First-principles data

Within r2SCAN meta-GGA, a (101) film of Sr2Ag2In (thickness: approx. 9 Å, indexing: ordered cell, substitution: Ca for outermost Sr) is found to have a calculated VBM–CBM gap of 0.0 eV. A Si substitutional on Ge in Ca3IrIn3Ge2 (space group P31m) (site fraction 1/6) was studied in HSE06 hybrid DFT, where its ΔE_sub equals 0.4 eV. Within HSE06 hybrid DFT, a sheet of MnSeF (space group P3m1) (2 layers thick) is found to have a density of states N(E) averaged over approximately EF ± 0.2 eV of 0.225 states/eV per atom, a spin polarisation near the Fermi level of 99.73 % and a maximum spin magnetic moment on a single atom of 4.189 μB. Within DFT (PBEsol), a Pt substitutional on Ti in Heusler TiCo2Al (space group Fm-3m) (site fraction 1/8) is found to have a density of states N(E) averaged over approximately EF ± 0.4 eV of 0.656 states/eV per atom, a spin polarisation near the Fermi level of 18.38 % and a maximum spin magnetic moment on a single atom of 0.637 μB. A sheet of PtNiS4 (space group P2/m) (1-layer) was studied in rev-vdW-DF2, where its E_vac − E_CBM equals 5.6 eV. BaGaAlTe4 (space group P4/nbm) was studied in DFT (PBEsol), where its hole eff. mass (directional harmonic avg.) equals 0.287 m₀, its modulus of rigidity (Hill average) equals 14.08 GPa, its VRH Young's modulus equals 35.53 GPa, its c11 equals 38.52 GPa and its c12 equals 15.76 GPa. Mg3FeAl9Si5 (space group P31m) was studied in rMGGAC, where its density of states N(E) averaged over approximately EF ± 0.4 eV equals 0.171 states/eV per atom. Within optB88-vdW, a neutral Te-site vacancy in CdSnSeTe (space group R3m) (supercell of 28 atoms) is found to have a density of states N(E) averaged over approximately EF ± 0.4 eV of 0.244 states/eV per atom. Cu8In (110) (space group I4/mmm) (d_slab = 11.0 Å) was studied in r2SCAN+SOC, where its density of states N(E) averaged over approximately EF ± 0.2 eV equals 0.314 states/eV per atom. Within r2SCAN+SOC, PdAu3Cu2In3 (space group P-62m) is found to have a density of states N(E) averaged over approximately EF ± 0.2 eV of 0.337 states/eV per atom. Within HISS, AgSnMnTe3 (010) (space group P2_1/m) (d_slab = 8.1 Å) is found to have a work function φ of 5.3 eV. The (10-10) surface of Ni6Ge2Si (space group P-62m) (16.7 Å film) was studied in HSE06 hybrid DFT (remark: doubtful: it includes the strain energy of another functional's geometry), where its E_surf equals 1.9 J/m2.